DFT results

crystal	space group	method	mean density of states in a window of roughly ±0.2 eV centred on E$_F$ [states/eV per atom]
hexagonal TlTaSe$_4$	#187	DFT (LDA)	0.840